First-principles data

PBEsol gives Ba4Mg3 [I4/mmm, no. 139] a lowest optical phonon at the zone centre (negative if imaginary) of 32.28 cm⁻¹. MACE-MPA-0 (machine-learned potential) gives AgInSeTe [R3m, no. 160] a lowest optical phonon at the zone centre (negative if imaginary) of 30.12 cm⁻¹. PBEsol predicts that CaZn4Al2 [I4/mmm, no. 139] has a lowest optical phonon at the zone centre (negative if imaginary) of 88.69 cm⁻¹. PBEsol predicts that CoNi2Ga3 [P4/mmm, no. 123] has a lowest optical phonon at the zone centre (negative if imaginary) of 107.7 cm⁻¹. EAM (force field) gives TiPtCuAl [F-43m, no. 216] a lowest optical phonon at the zone centre (negative if imaginary) of 120.6 cm⁻¹. PBEsol predicts that CaLa2Zn [Immm] has a lowest optical phonon at the zone centre (negative if imaginary) of 34.94 cm⁻¹. PBEsol gives RuPtNi3Al5 [P4mm, no. 99] a lowest optical phonon at the zone centre (negative if imaginary) of 74.41 cm⁻¹. PET-OMat-S (machine-learned potential) gives Ti3Nb2Ru5 [P4/mmm, no. 123] a lowest optical phonon at the zone centre (negative if imaginary) of 61.84 cm⁻¹.